Computed values

We ran r2SCAN on the (100) surface of Sn2HgS3 [I4/mmm] (5.9 Å film) and found that its DOS near E<sub>F</sub> (about ±0.2 eV) is 0.353 states/eV per atom.
We ran r2SCAN on the (0001) surface of Cs2ThI6 [P-3m1] (20.5 Å film) and found that its surface energy γ is 0.04 J/m².
We ran PET-MAD-S 1.6 (machine-learned potential) on La2GaSi5 [Amm2] and found that its formation energy is -0.44 eV/atom.
When a neutral Se-on-Te antisite (site 1 of 2) in Zn8S3Se3Te2 [P3m1] (48-atom cell, from the pure elements) is calculated with LDA (remark: doubtful: it includes the strain energy of another functional's geometry), the defect formation enthalpy ΔH<sub>f</sub> is -0.63 eV.
We ran HSE06 on the (100) face of SnNi<sub>5</sub> [No. 65] (3.7 Å thick layer) (remark: doubtful) and found that its electron work function is 4.38 eV.
We ran PBEsol+DMFT on the (001) face of MoZr<sub>2</sub>Si<sub>6</sub> [No. 21] (20.0 Å thick layer) and found that its largest long-lived d-shell local moment in the paramagnetic state is 0.051 μB, its instantaneous d-shell moment (maximum over sites) is 1.731 μB and its mass enhancement factor is 1.025.
When Cu<sub>2</sub>CoSc<sub>3</sub> [No. 123] is calculated with PET-OMat-S (machine-learned potential), the formation energy is -0.31 eV/atom.
When a neutral titanium-on-aluminum antisite defect (Ti<sub>Al</sub>) in D019 titanium trialuminide (48 atoms/cell) is calculated with PBEsol, the DOS near E<sub>F</sub> (about ±0.4 eV) is 0.590 states/eV per atom.
When Zn substituting for Ta in wolframite InTaO4 [P2/c] (1 in 4) is calculated with GAM, the calculated largest energy gap near the Fermi level is 3.248 eV and the calculated gap between the highest occupied and lowest unoccupied levels is 0.000 eV.
When lutetium on the lanthanum site (Lu<sub>La</sub>) (next to 12 La) in ZrLa<sub>7</sub> [No. 225] (on 1 of 28 sublattice sites) is calculated with PBEsol (remark: doubtful), the substitution energy is 0.11 eV.
We ran rVV10 on ordered Sn<sub>0.5</sub>Ge<sub>0.5</sub>S<sub>0.5</sub>Te<sub>0.5</sub> [No. 6] and found that its reciprocal of the direction-averaged inverse hole effective mass is 0.274 m₀, its Voigt–Reuss–Hill shear modulus is 15.79 GPa, its E<sub>VRH</sub> is 39.55 GPa and its Voigt-Reuss-Hill Poisson ratio ν<sub>VRH</sub> is 0.252.
When aluminum on the mercury site (Al<sub>Hg</sub>) in HgK<sub>2</sub>Rb<sub>2</sub>P<sub>2</sub> [No. 166] (on 1 of 4 sublattice sites) is calculated with Hartree-Fock, the largest single-site spin moment (m<sub>max</sub>) is 0.022 μB.